Computed values

[HSEsol] ThMn12-type Be12Ti: B0 = 133 GPa [measured: bulk modulus = 136 GPa (ceramic, ultrasonic velocity)]
[HSE06+D3] L12-ordered CoPt3: B0 = 262 GPa